First-principles data

LDA gives SnWO$_{5}$ (space group No. 6) ([100], [010] shear strain component = +5.4%) (remark: doubtful: the cells may differ in a second way, such as a distortion that only some of them made, so their differences needn't come from the stated change) a hole effective mass m$_{h}$* harmonically averaged over directions of 2.215 mₑ.